Formula & Space group & Case & Functional & Result \\
\hline
SrBi$_{2}$O$_{6}$ & No. 162 & +3% uniaxial deformation along [11$\bar{2}$0] & MS1 & median optical transition energy E$_{med}$ 6.900 eV; E$_{strain}$ 4.907 meV per atom; uniaxial stress (tension positive) 3.406 GPa \\
BeMg$_{2}$SeTe$_{2}$ & No. 44 & +2.4% (010) biaxial strain & r2SCAN & median optical transition energy E$_{med}$ 5.737 eV; E$_{strain}$ 7.925 meV per atom; mean in-plane stress σ$_{∥}$ (positive = tensile) 1.918 GPa \\